{"formula": "LaScC2", "sg": "P21/c", "xc": "r2SCAN+rVV10", "volume [Å³ per atom]": 17.3}
{"formula": "In2TeO6", "sg": "Pbcn", "case": "spin-unpolarized", "xc": "DFT (r2SCAN)", "volume [Å³ per atom]": 12.2}
{"formula": "LiCaP", "sg": "P63/mmc", "xc": "DFT (r2SCAN)", "volume [Å³ per atom]": 19.2}
{"formula": "ScNiSb", "sg": "F-43m", "xc": "DFT (r2SCAN)", "volume [Å³ per atom]": 20.8}